Simulation summary

crystal  space group  method  result
rubidium niobate (RbNbO₃)  P4₂/m, tetragonal  r2SCAN  ρ 4.36 g cm⁻³; ΔE vs. competing phases 85 meV/atom; energy of cohesion 5.78 eV per atom
GaTiFe₂  Fm3̄m, cubic  r2SCAN  ρ 7.19 g cm⁻³; ΔE vs. competing phases 103 meV/atom; energy of cohesion 4.40 eV per atom; DOS at the Fermi level 1.41 per eV per atom